Calculated properties

r²SCAN run on ordered In0.75Ga0.25Te (space group I422, #97), at 1 GPa finished: (V − V0)/V0 = -3.876 %
LDA run on Ag3AsS3 (space group R3c), -3% uniaxial strain along [0001] finished: effective mass of electrons = 0.45 m_0
r²SCAN run on iron zinc carbide (Fe3ZnC) (space group Pm-3m, #221) finished: magnetic moment = 1.36 μ_B/atom
revPBE run on indium aluminum phosphide (InAl5P6) (space group Cm, #8) finished: direction-averaged hole mass mh (harmonic mean) = 0.414 m_0
r²SCAN run on intermetallic ThRu2Pb2 (space group I4/mmm, #139) finished: DOS near EF (about ±0.2 eV) = 0.495 states/eV per atom
r²SCAN run on V6O7F5 (space group Amm2, #38), Amm2 order with 60% unlike pairs finished: DOS near EF (about ±0.4 eV) = 0.363 states/eV per atom, spin polarization ratio near the Fermi energy = 100 %, largest on-site spin moment = 1.621 μB
PBE run on In3Na5O4 (space group Cmmm) finished: heat of formation = -0.93 eV per atom
RPBE+D3 run on zinc tin bromide (ZnSnBr6), 2D form, +2% biaxial strain in its plane (remark: doubtful: the differences between the cells may be largely numerical noise or rounding) finished: effective mass of electrons = 1.23 m_0